DFT results

We ran HISS on a gold interstitial in 4H-SiC (net spin 1 μB at charge 0 and 0 μB at charge -1, in a metastable form at charge 0) (remark: one charge is never the lowest (negative U); this method missed its lab check) and found that its acceptor level (0/1-) above E$_v$ is 2.52 eV and its acceptor level (0/1-) below E$_c$ is 1.16 eV.
We ran r²SCAN+rVV10 on substitutional W on one Se site with an adjacent Se vacancy on the opposite side of free-standing monolayer 2H-WSe$_2$ (remark: such values missed their lab check) and found that its acceptor level (0/1-) above E$_v$ is 1.46 eV, its acceptor level (0/1-) below E$_c$ is 0.24 eV and its (0/-1) charge transition level relative to the vacuum level is -3.88 eV.
We ran r²SCAN with HSE06 band edges on palladium incorporated on the hafnium sublattice in polar orthorhombic HfO$_2$ in Pca2$_1$ (remark: less sure for a partly filled d or f shell; a charge may not be stable; the carriers may be the host's own; the host's gap may be too narrow) and found that its double donor level (2+/1+) above E$_v$ is 0.17 eV and its double donor level (2+/1+) below E$_c$ is 5.91 eV.
We ran DD-r²SCAN on the complex formed by tungsten incorporated on the indium sublattice and a fluorine interstitial in monoclinic InGaZnO$_4$ in P2/m (with its cations ordered, in its lowest form at each charge) (remark: not checked against measurements) and found that its double donor level (2+/1+) above E$_v$ is 2.73 eV, its shift per unit pressure of the (+2/+1) defect level measured from the valence band edge, E$_T$ − E$_V$ is -20 meV/GPa and its pressure coefficient of the (+2/+1) transition level relative to the conduction band, as depth below the CBM is 43 meV/GPa.
When an adatom of O on free-standing monolayer MoS2 (2H) under 2% biaxial compression is calculated with r²SCAN+rVV10+SOC (remark: such values missed their lab check), the acceptor level (0/1-) above E$_v$ is 2.20 eV, the acceptor level (0/1-) below E$_c$ is -0.28 eV and the (0/-1) charge transition level relative to the vacuum level is -3.83 eV.
When O on N's site in beta-Si3N4 in P63/m (on the N site with 3 Si neighbours at a mean 1.73 Å, net spin 0 μB at charge +1 and 1 μB at charge 0) is calculated with hybrid DFT (HSE06) (remark: one charge is never the lowest (negative U)), the donor level (1+/0) above E$_v$ is 4.15 eV and the donor level (1+/0) below E$_c$ is 1.62 eV.
When a vacancy of Si next to interstitial Cl in diamond cubic Si in Fd-3m (net spin 0 μB at charge +1 and 1 μB at charge 0) is calculated with DFT (r2SCAN) (remark: may be a broken-symmetry spin state; this method missed its lab check), the donor level (1+/0) above E$_v$ is 0.47 eV and the donor level (1+/0) below E$_c$ is 0.30 eV.
We ran G0W0 from r²SCAN + r²SCAN relaxation energies on interstitial Co in ZrO2 in Pca21 (remark: a lower state may be missing; less sure for a partly filled d or f shell; the carriers may be the host's own; a charge may not be stable; the host's gap may be too narrow; not converged with the cell's size; not checked against measurements) and found that its transition level (4+/3+) above E$_v$ is 0.31 eV.
When interstitial H in GeAsSe in Pnna is calculated with hybrid DFT (HSE06) (remark: a lower state may be missing), the transition level (1+/1-) above E$_v$ is 1.71 eV and the transition level (1+/1-) below E$_c$ is 0.60 eV.
When a carbon interstitial in corundum (Al$_2$O$_3$) (net spin 1 μB at charge +1 and 0 μB at charge 0, in a metastable form at charge +1) is calculated with DFT (r2SCAN) (remark: one charge is never the lowest (negative U); this method missed its lab check), the donor level (1+/0) above E$_v$ is 3.00 eV and the donor level (1+/0) below E$_c$ is 4.16 eV.
When substitutional V on the Mo site next to a vacancy of Se in a freestanding 2H-MoSe$_2$ monolayer is calculated with rev-vdW-DF2 (remark: such values missed their lab check), the double acceptor level (1-/2-) above E$_v$ is 2.21 eV, the double acceptor level (1-/2-) below E$_c$ is -0.72 eV and the (-1/-2) charge transition level relative to the vacuum level is -3.32 eV.
We ran hybrid DFT (HSE06) on C on B's site beside P on N's site in free-standing monolayer h-BN (remark: such values missed their lab check) and found that its donor level (1+/0) above E$_v$ is 2.48 eV, its (+1/0) charge transition level relative to the vacuum level is -4.09 eV, its acceptor level (0/1-) above E$_v$ is 5.56 eV and its (0/-1) charge transition level relative to the vacuum level is -1.01 eV.